Computed values

| crystal | space group | method | formation energy [eV/atom] | observed |
|---|---|---|---|---|
| BeB2 | P63/mmc | DFT-PBE | 0.12 | BeB2 (phase not stated): formation enthalpy = -15.5 kcal/mol (298 K) |